First-principles data

Electrons in CaCu2O4 (Pmna, no. 53) was studied in HSE06+SOC, where its S (900 K, doping 1e+18 cm⁻³) equals -816 μV/K, its S (900 K, doping 1e+19 cm⁻³) equals -618 μV/K, its S (900 K, doping 1e+20 cm⁻³) equals -419 μV/K and its S (900 K, doping 1e+21 cm⁻³) equals -223 μV/K.